Calculated properties

Compound, Symmetry, Theory, Computed band gap [eV]
HfNbTi2O8, Cmmm, GGA-PBEsol, 0.00